First-principles data

With r²SCAN, we obtain for YIr2CuB (space group P4/mmm) a formation energy from the elements of -0.6 eV atom⁻¹.

With r2SCAN+U, we obtain for Ra₂NiNpO₆ (space group Fm-3m) a formation energy from the elements of -2.9 eV atom⁻¹.

With r²SCAN, we obtain for Ce₂PuO₆ (space group P-3m1) a formation energy from the elements of -3.7 eV atom⁻¹.

With r²SCAN, we obtain for LiCaAl₃N₄ (space group I4₁/a) a formation energy from the elements of -1.4 eV atom⁻¹.

With r²SCAN, we obtain for RbZn₄As₃ (space group R-3m) a formation energy from the elements of -0.4 eV atom⁻¹.

With r²SCAN, we obtain for Hf3Cu2In3 (space group P-62m) a formation energy from the elements of -0.2 eV atom⁻¹.

With r²SCAN, we obtain for ordered Na₀.₅Li₀.₅H (space group R-3m) a formation energy from the elements of -0.3 eV atom⁻¹.

With r2SCAN+rVV10, we obtain for ordered Ba₀.₅Sr₀.₅Cl₂ (space group R-3m) a formation energy from the elements of -3.0 eV atom⁻¹.